Computed values

Crystal  System  Functional  Remark  Initial-state O 1s core-level binding energy shift relative to the O average in the defect-free film [eV]  O 1s binding energy shift without final-state effects, relative to the same atom in the absence of the defect [eV]
amorphous phase of InGaZnO₄ (270 K/ps quench)  O atom (bonded to 1 In, 1 Ga and 2 Zn; 2.76 Å from the defect) at an O vacancy (charge +2; the missing O was bonded to 1 In and 2 Ga; nearest metals Ga at 2.1 Å, In at 2.2 Å, Ga at 2.4 Å, Zn at 3.0 Å and Ga at 3.0 Å)  r2SCAN  not checked against measurements; a learned potential made the glass; includes a lasting rearrangement of the glass; without the cell's charged background, about 0.2 eV higher per unit of positive charge; with the core hole its sign may differ  0.44  -0.12